We ran DFT (r2SCAN) on Al in hcp Ru at the symmetric tilt grain boundary with boundary plane (10-11) and rotation axis [1-210] (one solute atom per 0.66 nm²) (remark: only its sign was checked against measurements) and found that its Rice-Wang change in cleavage work per impurity atom (negative when embrittling), impurity at its minimum-energy site on either cleaved surface is -0.62 eV and its W_sep(segregated) − W_sep(clean), solute at the lowest-energy site on either fracture surface is -0.15 J/m².

We ran DFT (r2SCAN) on interstitial N at the coincidence interface of tetragonal WSi2(110) with N-terminated TiN(111) (one solute atom per 0.71 nm², matched at 4:9 surface cells, rotated by 0.2°, TiN strained by 1.2% and 0.4%) (remark: this method missed its lab check; an idealized interface, with no sites tried inside the TiN; the fracture surfaces are metastable) and found that its Rice-Wang embrittlement energy per solute atom, signed negative for embrittlers and positive for cohesion enhancers, solute ending up on the WSi2 fracture surface is -0.47 eV and its segregation-induced change in W_sep per unit area (solute staying on the WSi2 fracture surface) is -0.11 J/m².

When S substituting for Cu at the coincidence interface of Al-terminated θ-CuAl2(001) with TiN(001) (one solute atom per 0.72 nm², matched at 1:4 surface cells, rotated by 0°, TiN strained by 0.3% and 0.3%) is calculated with RPBE (remark: the same calculation in r2SCAN missed its lab check; an idealized interface, with no sites tried inside the TiN), the Rice-Wang embrittlement energy per solute atom, signed negative for embrittlers and positive for cohesion enhancers, solute ending up on the CuAl2 fracture surface is -1.59 eV.

When Si impurity at the Σ9 (114)[1-10] symmetric tilt grain boundary in body-centered cubic W (one solute atom per 0.85 nm²) is calculated with RPBE (remark: only its sign in r2SCAN was checked against measurements), the Rice-Wang change in cleavage work per impurity atom (negative when embrittling), impurity at its minimum-energy site on either cleaved surface is -1.06 eV.

When C at the coincidence interface of Cu(111) with Si-terminated 3C-SiC(111) (one solute atom per 0.72 nm², matched at 13:9 surface cells, rotated by 13.9°, SiC strained by -1.4% and -1.4%) is calculated with DFT-PBEsol (remark: the same calculation in r2SCAN missed its lab check; an idealized interface, with no sites tried inside the SiC; the conductor would break within itself first; includes a transfer of charge that parted faces wouldn't have), the Rice-Wang embrittlement energy per solute atom, signed negative for embrittlers and positive for cohesion enhancers, solute ending up on the SiC fracture surface is -2.26 eV.

When Al substituting for Ti at the coincidence interface of C54 TiSi2(001) with two sheets of graphene (one solute atom per 0.59 nm², matched at 1:4 surface cells, rotated by 0.1°, graphene strained by -2.8% and -3.4%, with a the shortest axis and c the longest) is calculated with rev-vdW-DF2 (remark: the same calculation in r2SCAN missed its lab check; an idealized interface, with no sites tried inside the graphene), the Rice-Wang embrittlement energy per solute atom, signed negative for embrittlers and positive for cohesion enhancers, solute ending up on the TiSi2 fracture surface is -0.63 eV.

When fcc Rh Σ7 (321)[-111] symmetrical tilt boundary containing H (one solute atom per 0.81 nm²) is calculated with DFT-PBEsol (remark: only its sign in r2SCAN was checked against measurements), the Rice-Wang change in cleavage work per impurity atom (negative when embrittling), impurity at its minimum-energy site on either cleaved surface is -0.60 eV.

When nitrogen at the coincidence-lattice interface between the (110) face of Mo and the (001) face of TiN (one solute atom per 0.84 nm², matched at 12:10 surface cells, rotated by 26.2°, TiN strained by -1.9% and -4.1%) is calculated with DFT (r2SCAN) (remark: this method missed its lab check; an idealized interface, with no sites tried inside the TiN; the fracture surfaces are metastable), the Rice-Wang embrittlement energy per solute atom, signed negative for embrittlers and positive for cohesion enhancers, solute ending up on the TiN fracture surface is 2.96 eV and the segregation-induced change in W_sep per unit area (solute staying on the TiN fracture surface) is 0.56 J/m².

When Zr impurity at the Σ5 (310)[001] symmetric tilt grain boundary in face-centered cubic Cu (one solute atom per 0.81 nm²) is calculated with RPBE (remark: only its sign in r2SCAN was checked against measurements), the Rice-Wang change in cleavage work per impurity atom (negative when embrittling), impurity at its minimum-energy site on either cleaved surface is 1.19 eV.

We ran DFT (r2SCAN) on S occupying W sites at the coincidence-lattice interface of tetragonal WSi2(110) against Ta-terminated TaN(0001) (WC structure) (one solute atom per 0.71 nm², matched at 4:9 surface cells, rotated by 0.2°, TaN strained by 3.1% and 2.3%) (remark: this method missed its lab check; an idealized interface, with no sites tried inside the TaN; the host has moments that may be an artifact; the conductor would break within itself first) and found that its Rice-Wang embrittlement energy per solute atom, signed negative for embrittlers and positive for cohesion enhancers, solute ending up on the WSi2 fracture surface is -3.23 eV and its segregation-induced change in W_sep per unit area (solute staying on the WSi2 fracture surface) is -0.73 J/m².

We ran RPBE on Cl at the Mo Σ3 (112) symmetric tilt GB with [1-10] tilt axis (bcc) (one solute atom per 0.73 nm²) (remark: only its sign in r2SCAN was checked against measurements) and found that its solute-induced change in the work of separation per solute atom in the Rice-Wang model, solute staying where cleavage leaves it (negative = embrittling) is -4.71 eV.

When Si on a Ru site at the Σ9 (221)[1-10] symmetric tilt grain boundary of CsCl-structured RuAl (one solute atom per 0.80 nm²) is calculated with DFT (r2SCAN) (remark: not checked against measurements), the Rice-Wang change in cleavage work per impurity atom (negative when embrittling), impurity at its minimum-energy site on either cleaved surface is -0.89 eV, the W_sep(segregated) − W_sep(clean), solute at the lowest-energy site on either fracture surface is -0.18 J/m² and the segregation energy at the free surface for the solute in its preferred site on either fracture surface, zero at a substitutional site in bulk RuAl (negative = segregates) is -2.37 eV.

We ran RPBE on Co at the coincidence interface of Rh(111) with Ti-terminated TiN(111) (one solute atom per 1.00 nm², matched at 16:13 surface cells, rotated by 13.9°, TiN strained by -0.4% and -0.4%) (remark: the same calculation in r2SCAN missed its lab check; an idealized interface, with no sites tried inside the TiN; the conductor would break within itself first) and found that its Rice-Wang change in work of separation per solute atom, solute on the Rh fracture surface (negative if embrittling) is -0.13 eV.

We ran DFT (r2SCAN) on Si at the Cu/β-Si3N4 coincidence phase boundary, (111) plane of Cu against (0001) plane of β-Si3N4 (one solute atom per 0.50 nm², matched at 9:1 surface cells, rotated by 0°, Si3N4 strained by -0.3% and -0.3%) (remark: this method missed its lab check; an idealized interface, with no sites tried inside the Si3N4; the conductor would break within itself first; the fracture surfaces are metastable) and found that its Rice-Wang change in work of separation per solute atom, solute on the Cu fracture surface (negative if embrittling) is -0.16 eV and its Δ(2γ_int), solute on the Cu fracture surface is -0.05 J/m².

We ran DFT (r2SCAN) on interstitial B at the Σ5 (210)[001] symmetric tilt grain boundary in fluorite NiSi2 (one solute atom per 1.30 nm²) (remark: not checked against measurements; the fracture surfaces are metastable; the cut leaves faces that lie above the crystal's plain ones) and found that its Rice-Wang change in cleavage work per impurity atom (negative when embrittling), impurity at its minimum-energy site on either cleaved surface is 0.37 eV, its W_sep(segregated) − W_sep(clean), solute at the lowest-energy site on either fracture surface is 0.05 J/m² and its energy to transfer the solute from an interstitial site in bulk NiSi2 to its most stable site on either fracture surface is -3.30 eV.

When S substituting for Al at the coincidence interface of Al-terminated θ-CuAl2(001) with Ti(0001) (one solute atom per 1.08 nm², matched at 3:15 surface cells, rotated by 15°, Ti strained by 0.1% and -3.6%) is calculated with DFT-PBEsol (remark: the same calculation in r2SCAN missed its lab check; an idealized interface, with no sites tried inside the Ti; the partner has distorted; a lower, rearranged form isn't counted; the interface was relaxed in a higher electronic state; the conductor would break within itself first), the Rice-Wang change in work of separation per solute atom, solute on the Ti fracture surface (negative if embrittling) is -1.52 eV.

When P substituting for Si at the (110) twin boundary in MnP-type NiSi (one solute atom per 0.68 nm²) is calculated with RPBE (remark: not checked against measurements; the fracture surfaces are metastable), the Rice-Wang change in cleavage work per impurity atom (negative when embrittling), impurity at its minimum-energy site on either cleaved surface is -0.73 eV.

We ran RPBE on N at the coincidence interface of Rh(111) with N-terminated WC-type TaN(0001) (one solute atom per 1.00 nm², matched at 16:13 surface cells, rotated by 13.9°, TaN strained by 1.5% and 1.5%) (remark: the same calculation in r2SCAN missed its lab check; an idealized interface, with no sites tried inside the TaN; the fracture surfaces are metastable) and found that its Rice-Wang embrittlement energy per solute atom, signed negative for embrittlers and positive for cohesion enhancers, solute ending up on the TaN fracture surface is -0.50 eV.

When Al at the coincidence interface of Cu(111) with Ta-terminated rock-salt TaN(111) (one solute atom per 0.72 nm², matched at 13:9 surface cells, rotated by 13.9°, TaN strained by -2.3% and -2.3%) is calculated with DFT-PBEsol (remark: the same calculation in r2SCAN missed its lab check; an idealized interface, with no sites tried inside the TaN; the partner has distorted; the conductor would break within itself first), the Rice-Wang embrittlement energy per solute atom, signed negative for embrittlers and positive for cohesion enhancers, solute ending up on the TaN fracture surface is 0.46 eV.

We ran DFT (r2SCAN) on interstitial O at the Σ5 (310)[001] symmetric tilt grain boundary in θ-CuAl2 (one solute atom per 0.91 nm²) (remark: not checked against measurements) and found that its Rice-Wang change in cleavage work per impurity atom (negative when embrittling), impurity at its minimum-energy site on either cleaved surface is -0.06 eV, its W_sep(segregated) − W_sep(clean), solute at the lowest-energy site on either fracture surface is -0.01 J/m² and its energy to transfer the solute from an interstitial site in bulk CuAl2 to its most stable site on either fracture surface is -0.24 eV.

We ran DFT (r2SCAN) on Mo impurity at the Σ5 (210)[001] symmetric tilt grain boundary in face-centered cubic Ir (one solute atom per 0.83 nm²) (remark: only its sign was checked against measurements; the fracture surfaces are metastable) and found that its Rice-Wang change in cleavage work per impurity atom (negative when embrittling), impurity at its minimum-energy site on either cleaved surface is -0.10 eV and its W_sep(segregated) − W_sep(clean), solute at the lowest-energy site on either fracture surface is -0.02 J/m².

When interstitial O at the Σ7 (321)[-111] symmetric tilt grain boundary in CsCl-type NiAl (one solute atom per 0.92 nm²) is calculated with RPBE (remark: not checked against measurements), the Rice-Wang change in cleavage work per impurity atom (negative when embrittling), impurity at its minimum-energy site on either cleaved surface is -1.47 eV.

We ran DFT (r2SCAN) on Cl substituting for Co at the coincidence interface of B20 CoSi(001) with O-terminated α-quartz SiO2(0001) (one solute atom per 1.54 nm², matched at 8:7 surface cells, rotated by 0°, SiO2 strained by 2.9% and 1.8%) (remark: this method missed its lab check; an idealized interface, with no sites tried inside the SiO2; the partner has distorted; the host has moments that may be an artifact; the interface was relaxed in a higher electronic state; the fracture surfaces are metastable; the conductor would break within itself first; the bare oxygen-rich face may have a lower form) and found that its Rice-Wang embrittlement energy per solute atom, signed negative for embrittlers and positive for cohesion enhancers, solute ending up on the CoSi fracture surface is -1.17 eV and its segregation-induced change in W_sep per unit area (solute staying on the CoSi fracture surface) is -0.12 J/m².

When As_Si at the (211) twin boundary in C11b WSi2 (one solute atom per 0.85 nm²) is calculated with RPBE (remark: not checked against measurements), the solute-induced change in the work of separation per solute atom in the Rice-Wang model, solute staying where cleavage leaves it (negative = embrittling) is -0.32 eV.